Calculated properties

Calculations on hexagonal Cd (0001)/tetragonal ZnSb2O6 (101) with r²SCAN+rVV10 with HSE06 band edges (remark: this method failed a lab check: a barrier's change between two metals on one substrate) yield a Schottky barrier height for electrons of -0.245 eV and a Schottky barrier height for holes of 3.06 eV. Calculations on amorphous Al0.8Sr0.2O1.4 on GaN with r²SCAN with hybrid band edges (remark: a learned potential made the glass; this method failed a lab check: barrier for electrons) yield a conduction band discontinuity ΔEc (positive if higher in Al0.8Sr0.2O1.4) of 2.35 eV.